Simulation summary

Crystal	Case	Theory	Remark	Result
Hf0.5Zr0.5O2 (polar orthorhombic Pca2₁) doped with Ho on 12.5% of the cation sublattice and charge-balanced by vacancies on 3.12% of O sites	stress-free, one quasi-random Hf14Zr14Ho4O62 cell, single domain, axis 1 the long one and 3 along the polarization as counted from fluorite	r²SCAN+rVV10	not checked against measurements	piezoelectric charge constant d31 2.5 pm/V; piezoelectric charge constant d32 -3.5 pm/V; piezoelectric charge constant d15 3.9 pm/V; piezoelectric charge constant d24 10.2 pm/V
Sc-substituted wurtzite ZnO (cation-site fraction 8.33%) with compensating cation vacancies (cation-site fraction 4.17%)	stress-free, one quasi-random Zn42Sc4O48 cell, single domain	LDA	the same calculation in r2SCAN+rVV10 missed its lab check	piezoelectric charge constant d31 -9.2 pm/V; piezoelectric charge constant d15 -11.4 pm/V
polar orthorhombic Hf0.5Zr0.5O2 (space group Pca2_1) with 9.38% of the cations replaced by Y and 9.38% by V	stress-free, one quasi-random Hf13Zr13Y3V3O64 cell, single domain, axis 1 the long one and 3 along the polarization as counted from fluorite	HSE06	not checked against measurements; the polar phase is strongly distorted; uncertain, as one strain is very soft	piezoelectric charge constant d31 -11.4 pm/V; piezoelectric charge constant d32 -3.7 pm/V; piezoelectric charge constant d15 -56.0 pm/V; piezoelectric charge constant d24 14.7 pm/V